First-principles data

Crystal, Case, Theory, Remark, "d_min(Rh–X), X = any neighbouring atom [angstrom]"
additional Rh atom in BPSG containing three B and two P atoms for every 14 Si atoms, "charge +2, mean over cells' lowest sites", r2SCAN, this method missed its lab check; the glass is a bond-switching model, 2.08